Simulation summary

DFT (r2SCAN) predicts that K8NaLi3P4 (Imm2) has a ΔE_mix vs. P63/mmc K₂NaP and P63/mmc K₂LiP of 5.610 meV per atom.